- Al2Te3 (P-3m1), -2.4% uniaxial strain along [11-20]: PBE+D3(BJ) calculated band gap 0.00 eV; vs experiment: unstrained Al2Te3 (phase not stated): band gap = 2.5 eV
- Y2TiCoO6 (yttrium titanium cobalt oxide) (Fm-3m): GGA-PBEsol DOS near E_F (about ±0.2 eV) 0.250 states/eV per atom, spin polarization around the Fermi energy 77.95 %, largest on-site spin moment 0.740 μB